We ran HSE06 on AgYSr<sub>2</sub>Se<sub>4</sub> (P2/m) and found that its computed electronic band gap is 1.65 eV. When V<sub>3</sub>Ta<sub>2</sub>HfN<sub>6</sub> (P-6m2) is calculated with r²SCAN (remark: doubtful: two programs disagree under PBEsol), the crystal density is 11.02 g/cm³. When InGa2Al3Sb6 (P3m1) (+2% biaxial strain in the (11-20) plane, other dimensions held) is calculated with EV93, the computed electronic band gap is 0.18 eV. When Li<sub>2</sub>KAsS<sub>4</sub> (I-42m) is calculated with AK13, the mean high-frequency relative permittivity is 3.432, the zero-frequency electronic refractive index (directional average) is 1.853 and the birefringence Δn (n<sub>e</sub> − n<sub>o</sub>) is -0.003. When In<sub>2</sub>Sc<sub>2</sub>YN<sub>5</sub> (I4/mmm) is calculated with PBEsol, the single-crystal elastic constant C13 is 112.7 GPa, the single-crystal elastic constant C33 is 321.5 GPa, the single-crystal elastic constant C44 is 123.0 GPa, the ν (Hill average) is 0.232, the longitudinal wave velocity of the polycrystalline aggregate is 7.325 km s⁻¹ and the speed of sound (shear waves, polycrystal) is 4.325 km s⁻¹. We ran PET-OMAD-S (machine-learned potential) on In2Ga2PAs3 (P3m1) (+2.4% uniaxial strain along [0001]) and found that its lowest zone-centre optic mode frequency (negative when imaginary) is 36.51 1/cm. We ran rVV10 on 2H-GaS (+1.12% [1-100]/[11-20] shear strain) and found that its lowest zone-centre optic mode frequency (negative when imaginary) is 23.80 1/cm. When Th<sub>3</sub>Se<sub>3</sub>H<sub>3</sub>IBr<sub>2</sub> (Cm) is calculated with HISS, the computed min. direct gap is 4.199 eV. When PtSbTe (Pmn2<sub>1</sub>) is calculated with vdW-DF-cx, the volume per atom is 25.2 Å^3/atom. We ran rMGGAC on In<sub>2</sub>MgTe<sub>4</sub> (P-42m) and found that its reciprocal of the direction-averaged inverse hole effective mass is 0.469 m_0. When Ni6AgSb (P-6m2) (on the lattice of Ni6InSb) is calculated with PBEsol, the electronic DOS in a window of about ±0.2 eV centered on the Fermi energy is 1.351 states/eV per atom, the spin polarisation in the vicinity of the Fermi level is -33.30 % and the highest spin magnetic moment among all atomic sites is 0.181 μB. We ran r²SCAN on Ca<sub>2</sub>SrO<sub>3</sub> (P-3m1) and found that its computed min. direct gap is 4.224 eV. When Li<sub>2</sub>NaSb (Amm2) is calculated with SevenNet-0 (machine-learned potential), the ΔH<sub>f</sub> is -0.48 eV per atom. We ran vdW-DF2 on tetrataenite (FeNi) (+0.5% (110) biaxial strain) and found that its lowest zone-centre optic mode frequency (negative when imaginary) is 169.7 1/cm. We ran rev-vdW-DF2 on Nb2Al (I4/mmm) (remark: without LO-TO splitting) and found that its highest phonon wavenumber at q = 0 (without LO–TO splitting) is 304 1/cm. When stannite CoCu<sub>2</sub>SiS<sub>4</sub> is calculated with HSE06 (remark: not the ground state), the computed electronic band gap is 1.81 eV.